[rev-vdW-DF2] reaction Ni(Me-amd)* + H* → Ni* + HMe-amd* on Si-terminated NiSi2(111), HMe-amd: N,N'-dimethylacetamidine, Me-amd: N,N'-dimethylacetamidinate: dTS(Ni-N), breaking bond = 3.68 Å, N-H bond length in the transition state (forming bond) = 1.55 Å, magnitude of the imaginary vibrational wavenumber at the saddle point, slab kept rigid = 637 cm^-1, Bader charge on the adsorbate in the transition state (net) = -1.26 e, change in forward activation energy on including zero-point energy = -0.09 eV
[rev-vdW-DF2] the reaction Ni(CH3CH(CH3)NC(CH3)NC(CH3)CH3)(iPr-amd)* → Ni(iPr-amd)* + CH3CH(CH3)NC(CH3)NC(CH3)CH3* on Ni-terminated δ-Ni2Si(100) (axes b < a < c), iPr-amd: N,N'-diisopropylacetamidinate: dTS(Ni-N), breaking bond = 2.20 Å, magnitude of the imaginary vibrational wavenumber at the saddle point, slab kept rigid = 43 cm^-1, Bader charge on the adsorbate in the transition state (net) = -0.63 e, change in forward activation energy on including zero-point energy = -0.02 eV
[rev-vdW-DF2] reaction Ni(tmeda)* → Ni* + tmeda* on Ni(111), tmeda: tetramethylethylenediamine (remark: DFT didn't follow the whole path): dTS(Ni-N), breaking bond = 2.83 Å, magnitude of the imaginary vibrational wavenumber at the saddle point, slab kept rigid = 62 cm^-1, Bader charge on the adsorbate in the transition state (net) = 0.11 e, change in forward activation energy on including zero-point energy = -0.08 eV